Within PBEsol, the polar Pca2₁ phase of ZrO2 with 6.25 cat.% La and 6.25 cat.% Ta ((001) film, in-plane biaxial strain +2%, a single quasi-random Zr28La2Ta2O64 configuration) (remark: not checked against measurements) is found to have a mean static permittivity (at fixed strain) of 31.8, a static permittivity normal to the film (at fixed strain) of 32.7, a mean optical permittivity of 5.51, a static permittivity along the long axis a (at fixed strain) of 25.1, a static permittivity along b (at fixed strain) of 37.7 and a static permittivity along the polar axis c (at fixed strain) of 32.7.

6.25 cat.% Al-doped ZrO2 in the m-phase (P21/c) with 1.56% of its O sites vacant for charge balance and the dopants progressively filling adjoining cation layers perpendicular to the b direction of the ferroelectric cell (relaxed lattice, Zr30Al2O63 simulation cell) was studied in PBEsol, where its mean static permittivity (at fixed strain) equals 20.5, its lowest principal static permittivity (at fixed strain) equals 18.0, its middle principal static permittivity (at fixed strain) equals 20.9 and its highest principal static permittivity (at fixed strain) equals 22.4.

Within LDA, Hf0.5Zr0.5O2 (polar orthorhombic Pca2₁) doped with Ca on 3.12% of the cation sublattice and charge-balanced by vacancies on 1.56% of O sites ((111) film, in-plane biaxial strain 0%, a single quasi-random Zr16Hf15CaO63 configuration) (remark: not checked against measurements) is found to have a mean static permittivity (at fixed strain) of 23.0, a static permittivity normal to the film (at fixed strain) of 23.3, a mean optical permittivity of 5.26, a static permittivity along the long axis a (at fixed strain) of 20.1, a static permittivity along b (at fixed strain) of 24.6 and a static permittivity along the polar axis c (at fixed strain) of 24.3.

Within r2SCAN+rVV10, tetragonal (P42/nmc) Hf0.5Zr0.5O2 (stress-free, one quasi-random Hf16Zr16O64 cell) (remark: this method missed its lab check; functionals disagree widely) is found to have a mean static permittivity (at fixed strain) of 60.2, a lowest principal static permittivity (at fixed strain) of 17.6, a middle principal static permittivity (at fixed strain) of 81.0 and a highest principal static permittivity (at fixed strain) of 81.8.

perovskite NaTaO3 ((001) film at +1% biaxial strain, space group P21/m, pseudocubic axes a ≤ b, single domain at 0 K and fixed strain) was studied in r2SCAN+rVV10 with PBEsol's Born charges and ε∞ (remark: this method missed its lab check; a very soft mode makes the permittivity uncertain normal to the film; the soft mode is very sensitive to the pseudopotentials), where its mean static permittivity equals 510, its static permittivity normal to the film equals 116, its static permittivity along a equals 223, its static permittivity along b equals 1180 and its static permittivity along c equals 118.

Ta,N-codoped monoclinic HfO2 (P21/c) with Ta on 12.5% of cation sites and N on 6.25% of anion sites (fully relaxed, single Hf28Ta4O60N4 SQS) was studied in r2SCAN+rVV10, where its mean static permittivity (at fixed strain) equals 18.8, its lowest principal static permittivity (at fixed strain) equals 15.2, its middle principal static permittivity (at fixed strain) equals 20.3 and its highest principal static permittivity (at fixed strain) equals 20.9.

Hf0.5Zr0.5O2 (polar orthorhombic Pca2₁) doped with Mg on 6.25% of the cation sublattice and charge-balanced by vacancies on 3.12% of O sites ((001) film, in-plane biaxial strain -2%, a single quasi-random Hf15Zr15Mg2O62 configuration) was studied in r2SCAN (remark: not checked against measurements), where its mean static permittivity (at fixed strain) equals 23.3, its static permittivity normal to the film (at fixed strain) equals 27.9, its mean optical permittivity equals 4.74, its static permittivity along the long axis a (at fixed strain) equals 19.4, its static permittivity along b (at fixed strain) equals 22.7 and its static permittivity along the polar axis c (at fixed strain) equals 27.9.

polar orthorhombic (Pca21) ZrO2 with Er on 6.25% of the cation sites and compensating vacancies on 1.56% of the O sites ((001) film at -2% biaxial strain, one quasi-random Zr30Er2O63 cell) was studied in r2SCAN (remark: not checked against measurements), where its mean static permittivity (at fixed strain) equals 24.4, its static permittivity normal to the film (at fixed strain) equals 28.2, its mean optical permittivity equals 4.96, its static permittivity along the long axis a (at fixed strain) equals 20.3, its static permittivity along b (at fixed strain) equals 24.6 and its static permittivity along the polar axis c (at fixed strain) equals 28.2.

polar orthorhombic (Pca21) Hf0.5Zr0.5O2 with Sr on 3.12% of the cation sites and compensating vacancies on 1.56% of the O sites ((001) film at +2% biaxial strain, one quasi-random Zr16Hf15SrO63 cell) was studied in r2SCAN+rVV10 (remark: not checked against measurements), where its mean static permittivity (at fixed strain) equals 25.7, its static permittivity normal to the film (at fixed strain) equals 26.9, its mean optical permittivity equals 4.83, its static permittivity along the long axis a (at fixed strain) equals 21.7, its static permittivity along b (at fixed strain) equals 28.5 and its static permittivity along the polar axis c (at fixed strain) equals 26.9.

Within r2SCAN+rVV10 with PBEsol's Born charges and ε∞, rutile TiO2 with 1 Ge for Ti in 16 formula units (stress-free, space group Fmmm, the ideal rutile cell's axes a ≤ b, single domain at 0 K and fixed strain) (remark: this method missed its lab check; functionals disagree over twofold along one direction; undoped rutile TiO2 comes out much too soft) is found to have a mean static permittivity of 214, a static permittivity along a of 179, a static permittivity along b of 179 and a static permittivity along c of 284.

Within r2SCAN+rVV10, the P21/c monoclinic phase of HfO2 with La dopants at 6.25% of cation sites and charge-neutralizing O vacancies at 1.56% of sites (in-plane cell vectors of the polar phase's (001) plane scaled by +1% biaxial strain, own orientation of lowest energy, one special quasi-random Hf30La2O63 cell) (remark: not checked against measurements) is found to have a mean static permittivity (at fixed strain) of 18.7, a static permittivity normal to the film (at fixed strain, with its long axis along the film's normal and its twofold axis in the film's plane) of 15.8, a mean optical permittivity of 4.60, a lowest principal static permittivity (at fixed strain) of 15.5, a middle principal static permittivity (at fixed strain) of 20.1 and a highest principal static permittivity (at fixed strain) of 20.4.

tetragonal (P42/nmc) ZrO2 co-doped with 3.12 at.% La and 3.12 at.% Ta (cation basis) (fully relaxed, single Zr30LaTaO64 SQS) was studied in LDA (remark: the same calculation in r2SCAN+rVV10 missed its lab check), where its mean static permittivity (at fixed strain) equals 43.5, its lowest principal static permittivity (at fixed strain) equals 21.9, its middle principal static permittivity (at fixed strain) equals 50.1 and its highest principal static permittivity (at fixed strain) equals 58.6.